r²SCAN+rVV10 run on rhombohedral In₁₂SnBi₇ (R3̄), 119Sn nuclear gamma resonance (NGR) spectrum finished: Sn Mössbauer isomer shift with respect to CaSnO₃ or SnO₂ = 2.93 mm/s, Sn Mössbauer ΔEQ = 0.02 mm/s
r²SCAN with spin–orbit coupling run on TlNbO(P2O7) (P21/c) finished: r2SCAN+SOC band gap = 3.31 eV
r²SCAN+U run on cubic Ba₂CrNpO₆ (Fm3̄m) finished: EFG tensor eigenvalue Vzz for Ba = 0.63 ×10²¹ V/m², ηQ(Ba) = 0.00, magnitude of CQ(Ba) = 3.57 MHz, highest Ba NQR frequency = 1.79 MHz, EFG tensor eigenvalue Vzz for Cr = 0.127 ×10²¹ V/m², ηQ(Cr) = 0.00
DFT-r2SCAN run on tetragonal Ti₂RhZn (P4/mmm) finished: worst-axis resistivity scaling figure of merit ρ0 × λ = 14.5 ×10⁻¹⁶ Ω m²
DFT-r2SCAN run on monoclinic Na₂SnO₃ (C2/m) finished: ΔE_hull = 0.0 meV/atom, atomisation energy per atom = 4.25 eV per atom, ρ_calc = 4.90 g/cm3, DFT+SOC formation energy = -1.921 eV per atom; vs measured: Na2SnO3 (phase not stated): formation enthalpy = -1154 kJ/mol
DFT-r2SCAN run on LaPd2Sn (Pnma) finished: volume = 22.2 Å³ per atom
DFT-r2SCAN run on orthorhombic Sc₂PdB₆ (Pbam) finished: worst-axis resistivity scaling figure of merit ρ0 × λ = 36.4 ×10⁻¹⁶ Ω m²
DFT-r2SCAN run on trigonal Zr₂Rh₃Zn (P3̄m1) finished: volume = 16.2 Å³ per atom